gaseous NbCl4(NEtMe) (name: tetrachloro(ethylmethylamido)niobium) was studied in ωB97M-V without VV10//ωB97X-D3(BJ) (remark: not checked against measurements), where its α_iso (static, electronic) equals 22.6 Å3. Within ωB97M-V without VV10//ωB97X-D3(BJ), gaseous Hf(OMe)4(PMe3) (name: tetramethoxo(trimethylphosphine)hafnium) (remark: not checked against measurements) is found to have an α_iso (static, electronic) of 26.2 Å3. gaseous NbPhCl4 (name: tetrachloro(phenyl)niobium) was studied in ωB97M-V without VV10//ωB97X-D3(BJ) (remark: not checked against measurements), where its α_iso (static, electronic) equals 26.6 Å3.